compound & case & method & remark & result \\
\hline
OH-terminated α-cristobalite SiO$_{2}$(101) with 4.9 OH nm⁻² as single silanols & reaction O-SiH2(NEt2)* + H2O2 → O-SiH2(OOH)* + HNEt2 (co-reactant's ligand exchange; following O-H* + SiH2(NEt2)2 → O-SiH2(NEt2)* + HNEt2; the grafted Si is bonded to one O of the surface), A$_{cell}$ = 1.63 nm² & transition-state theory on RPBE//r2SCAN+rVV10 & r2SCAN+rVV10 missed its lab check on barriers; other bonds change too & log_10 k(300 °C) for barrier crossing by the adsorbed reactant (k in s⁻¹) 6.1; log_10 k(400 °C) for barrier crossing by the adsorbed reactant (k in s⁻¹) 7.1 \\
H-saturated Si(100)-(2×1) dimer surface, one H per dimer atom & reaction Si-H* + VCl4 → Si-VCl3* + HCl (ligand exchange on a hydrogen-ended surface), in-plane supercell area 1.18 nm² & transition-state theory on rev-vdW-DF2//r2SCAN+rVV10 & not checked against measurements & base-10 logarithm of the rate constant (s⁻¹) at 300 °C, with the adsorbed state as the initial state 2.6; base-10 logarithm of the rate constant (s⁻¹) at 400 °C, with the adsorbed state as the initial state 4.0 \\
(OH + H)/Si$_{0.5}$Ge$_{0.5}$(100) (one Si–OH and one Ge–H per dimer, alternate sides of the row) & etch step (*Ge)2(*GeH)Si(OH) + HF(g) + HF(g) → (*Ge)2(*GeH)SiF + HF(g) + H2O(g) (HF replacing OH, with a second HF as the proton's relay), at the Si atom initially bonded to one O (1.66 Å) and three Ge (2.39, 2.39, 2.46 Å), 1.66 Å bond cleaved, 1.22 nm² surface cell & transition-state theory on RPBE//r2SCAN+rVV10 & r2SCAN+rVV10 missed its lab check on barriers; one random arrangement of the alloy & log10 of the forward rate constant (s⁻¹) at 25 °C, starting from the adsorbed reactant -3.5; log10 of the forward rate constant (s⁻¹) at 250 °C, starting from the adsorbed reactant 3.2; log10 of the forward rate constant (s⁻¹) at 600 °C, starting from the adsorbed reactant 6.6 \\
(110) surface of GaP, otherwise clean & reaction H* + H* → H2(g) (recombinative desorption) at two bonded surface atoms (Ga-H and P-H), A$_{cell}$ = 1.25 nm² & transition-state theory on HSE06-D3(BJ)//r2SCAN+rVV10 & r2SCAN+rVV10 missed its lab check on barriers; a higher saddle may lie on the way & lg(k/s⁻¹) for passage through the transition state at 400 °C 0.6; lg(k/s⁻¹) for passage through the transition state at 550 °C 2.9; lg(k/s⁻¹) for passage through the transition state at 700 °C 4.5 \\
(110) surface of AlAs, otherwise clean & reaction CH3* → CH2* + H* (decomposition of an adsorbed fragment; the group's H moves to a surface Al atom that is two bonds from its site, and its C atom bonds to a surface As atom that is bonded to its site) at two bonded surface atoms (Al-CH3 and As-H), A$_{cell}$ = 1.36 nm² & transition-state theory on r2SCAN+rVV10 & this method missed its lab check on barriers & lg(k/s⁻¹) for passage through the transition state at 400 °C -9.3; lg(k/s⁻¹) for passage through the transition state at 550 °C -5.3; lg(k/s⁻¹) for passage through the transition state at 700 °C -2.6 \\
amorphous Si$_{2}$N$_{2}$O terminated with 1.7 NH$_{2}$, 3.4 OH and 3.4 NH groups per nm² & etch step (*NH)(*O)SiF2 + HF(g) + HF(g) → (*O)SiF3···*NH2 + HF(g) (HF adding across the Si-N back bond, with a second HF as the proton's relay; once the site has reacted with 1 HF), before the step, the reacting Si has bonded neighbors F at 1.58 and 1.60 Å, O at 1.62 Å and N at 1.68 Å, simulation cell area 1.18 nm² & transition-state theory on rev-vdW-DF2//r2SCAN+rVV10 & r2SCAN+rVV10 missed its lab check on barriers; a higher saddle may lie on the way; a proton is already shared or passed in the adsorbed state; its edge-sharing tetrahedra may be unusually reactive; one patch of a glass that a learned potential made; one site of one small amorphous model; the surface is metastable, as it has a lower form & log10 of the forward rate constant (s⁻¹) at 25 °C, starting from the adsorbed reactant -9.4; log10 of the forward rate constant (s⁻¹) at 250 °C, starting from the adsorbed reactant -0.2; log10 of the forward rate constant (s⁻¹) at 600 °C, starting from the adsorbed reactant 4.7 \\
unpassivated Cu(111) surface & reaction F* + SiF3* → SiF4 (ligand's removal by a reducing agent's fragment; following SiF4 → SiF3* + F*; the grafted Si is bonded to two Cu of the surface), in-plane supercell area 0.88 nm² & transition-state theory on RPBE//r2SCAN+rVV10 & not checked against measurements & log10[k(100 °C)/s⁻¹] 8.0; log10[k(200 °C)/s⁻¹] 8.9; log10[k(300 °C)/s⁻¹] 9.5; log10[k(400 °C)/s⁻¹] 9.9 \\
bare (101) surface of anatase TiO$_{2}$ & reaction ZrCl4 → ZrCl3* + Cl* (dissociative adsorption), A$_{cell}$ = 1.16 nm² & transition-state theory on rev-vdW-DF2//r2SCAN+rVV10 & r2SCAN+rVV10 missed its lab check on barriers; a higher saddle may lie on the way & log_10 k(100 °C) for barrier crossing by the adsorbed reactant (k in s⁻¹) 2.4; log_10 k(200 °C) for barrier crossing by the adsorbed reactant (k in s⁻¹) 4.9; log_10 k(300 °C) for barrier crossing by the adsorbed reactant (k in s⁻¹) 6.4; log_10 k(400 °C) for barrier crossing by the adsorbed reactant (k in s⁻¹) 7.6 \\
(110) surface of niobium carrying 0.8 F per nm² on the terrace & etch step *NbF4 + *F → NbF5(g) (the Nb is an adatom, and takes F from the terrace), 1.23 nm² slab cell & transition-state theory on RPBE//r2SCAN+rVV10 & not checked against measurements; a higher saddle may lie on the way; the products lie above the transition state & lg(k/s⁻¹) for passage over the barrier at 25 °C -2.2; lg(k/s⁻¹) for passage over the barrier at 250 °C 4.1; lg(k/s⁻¹) for passage over the barrier at 600 °C 7.5 \\
GaN(0001), with OH on three in four of the top Ga atoms and H2O on the rest & etch step *Ga + *OH + HCl(g) + H2O(g) → *Ga-Cl + H2O(g) + H2O(g) (HCl turning OH into H2O, with H2O as the proton's relay), 1.05 nm² cell & transition-state theory on RPBE//r2SCAN+rVV10 & not checked against measurements; a barrierless path may exist; the polar slab has an unscreened field; the products lie above the transition state; the saddle may be that of another motion; the surface is metastable, as it has a lower form & log10 k (k in s⁻¹) at 25 °C, starting from an intermediate 3.3; log10 k (k in s⁻¹) at 250 °C, starting from an intermediate 7.6; log10 k (k in s⁻¹) at 600 °C, starting from an intermediate 9.9 \\
clean ZnO(10$\bar{1}$0) (wurtzite) & reaction GaMe3 → GaMe2* + Me* (dissociative adsorption), in-plane supercell area 1.34 nm² & transition-state theory on HSE06-D3(BJ)//r2SCAN+rVV10 & r2SCAN+rVV10 missed its lab check on barriers; a lower path may exist & base-10 logarithm of the rate constant (s⁻¹) at 100 °C, with the adsorbed state as the initial state 4.5; base-10 logarithm of the rate constant (s⁻¹) at 200 °C, with the adsorbed state as the initial state 6.2; base-10 logarithm of the rate constant (s⁻¹) at 300 °C, with the adsorbed state as the initial state 7.3; base-10 logarithm of the rate constant (s⁻¹) at 400 °C, with the adsorbed state as the initial state 8.1 \\
β-Si$_{3}$N$_{4}$(0001) terminated with 6.0 NH$_{2}$ and 6.0 NH groups per nm² & reaction N-H* + SiH2Me2 → N-SiHMe2* + H2 (first ligand exchange), A$_{cell}$ = 1.50 nm² & transition-state theory on r2SCAN+rVV10 & this method missed its lab check on barriers & log_10 k(300 °C) for barrier crossing by the adsorbed reactant (k in s⁻¹) -0.5; log_10 k(400 °C) for barrier crossing by the adsorbed reactant (k in s⁻¹) 1.4 \\
hydroxylated rutile SnO$_{2}$ (110) surface with terminal and bridging OH densities of 4.7 and 4.7 nm⁻² respectively & reaction OH* + HCOOH → O2CH* + H2O (surface group's replacement), in-plane supercell area 1.29 nm² & transition-state theory on ωB97M-V//r2SCAN+rVV10 & not checked against measurements; sensitive to the slab's thickness & base-10 logarithm of the rate constant (s⁻¹) at 300 °C, with the adsorbed state as the initial state 2.4; base-10 logarithm of the rate constant (s⁻¹) at 400 °C, with the adsorbed state as the initial state 3.9 \\
α-Al$_{2}$O$_{3}$(0001) bearing 15.3 bridging OH per nm² (hydroxylated) & reaction O-H* + Si(OMe)4 → O-Si(OMe)3* + MeOH (first ligand exchange), A$_{cell}$ = 1.37 nm² & transition-state theory on rev-vdW-DF2//r2SCAN+rVV10 & r2SCAN+rVV10 missed its lab check on barriers & log_10 k(100 °C) for barrier crossing by the adsorbed reactant (k in s⁻¹) 6.1; log_10 k(200 °C) for barrier crossing by the adsorbed reactant (k in s⁻¹) 7.4; log_10 k(300 °C) for barrier crossing by the adsorbed reactant (k in s⁻¹) 8.3; log_10 k(400 °C) for barrier crossing by the adsorbed reactant (k in s⁻¹) 8.9 \\
InAs (110) surface, otherwise clean & reaction CH3* + H* → CH4(g) (recombinative desorption) at two bonded surface atoms (In-CH3 and As-H), in-plane supercell area 1.57 nm² & transition-state theory on rev-vdW-DF2//r2SCAN+rVV10 & r2SCAN+rVV10 missed its lab check on barriers & log10[k(400 °C)/s⁻¹] 2.6; log10[k(550 °C)/s⁻¹] 4.5; log10[k(700 °C)/s⁻¹] 5.8 \\
H-terminated Ge(111) (one H per surface Ge atom) & etch step (*Ge)GeH2Cl + HF(g) + H2O(g) → *GeH + GeH2ClF(g) + H2O(g) (HF breaking the last Ge-Ge back bond, with H2O as the proton's relay), A$_{cell}$ = 1.25 nm² & transition-state theory on RPBE//r2SCAN+rVV10 & r2SCAN+rVV10 missed its lab check on barriers; a barrierless path may exist & log10 of the forward rate constant (s⁻¹) at 25 °C, starting from the adsorbed reactant -15.3; log10 of the forward rate constant (s⁻¹) at 250 °C, starting from the adsorbed reactant -4.2; log10 of the forward rate constant (s⁻¹) at 600 °C, starting from the adsorbed reactant 1.6 \\